Calculated properties

1. GaTc₃O₁₂ (space group R3), spin-restricted: r2SCAN B_0 66 GPa
2. Cs₄TiF₁₀ (space group C2): HSE06 computed E_g 3.49 eV
3. Fe₂BiO (space group I4₁/amd): r2SCAN mean atomic volume 17.7 Å3/atom
4. Ni₂FeSbO₆ (space group R3): r2SCAN+U computed minimum direct energy gap 2.38 eV
5. TaOsIr (space group Imm2): r2SCAN B_0 320 GPa
6. Pd₃Te₂ (space group R32): r2SCAN+rVV10 mean atomic volume 21.1 Å3/atom
7. CoP (space group Pnma): r2SCAN elastic shear modulus 118 GPa, Young's modulus of elasticity 296 GPa
8. YNbF₆ (space group Fm-3m): r2SCAN formation energy per atom -3.65 eV/atom